monoclinic ScY$_2$Cs$_3$Se$_6$ (C2/m, monoclinic) by r²SCAN+rVV10 → electron mass 3° off the ab-plane normal 0.65 m_0, m$_e$* perpendicular to that axis 0.49 m_0
orthorhombic Ti$_3$Bi$_4$O$_{12}$ (Aea2, orthorhombic) by r2SCAN → electron mass parallel to the c-axis 0.95 m_0, effective mass of electrons along the crystallographic b axis 0.96 m_0
monoclinic ThIn$_2$BaTe$_4$ (P2/m, monoclinic) by r²SCAN+rVV10 → effective mass of electrons along the crystallographic b axis 0.36 m_0, effective mass of electrons at an angle of 17° to [101] 1.4 m_0, effective mass of electrons at an angle of 15° to [10$\bar{1}$] 3.5 m_0
orthorhombic RaSbO$_2$Br (Cmcm, orthorhombic) by r2SCAN → electron mass parallel to the c-axis 0.50 m_0, electron effective mass along a 0.90 m_0, effective mass of electrons along the crystallographic b axis 1.5 m_0
LaTi4(PO4)6 (P1) by r²SCAN+U → electron mass 10° off the ab-plane normal 45 m_0
monoclinic PaIn$_2$PbCl$_8$ (P2/m, monoclinic) by r²SCAN+rVV10 → electron mass parallel to the c-axis 23 m_0, effective mass of electrons normal to the (100) plane 36 m_0
rhombohedral CdHgS$_2$ (R3m, rhombohedral) by r²SCAN+rVV10 → in-plane electron effective mass m*$_{ab}$ 0.074 m_0, electron mass parallel to the c-axis 0.086 m_0
orthorhombic ZnBaTe₂O₇ (Ama2, no. 40) by r2SCAN → electron effective mass along a 0.48 m_0, effective mass of electrons along the crystallographic b axis 2.7 m_0, electron mass parallel to the c-axis 4.6 m_0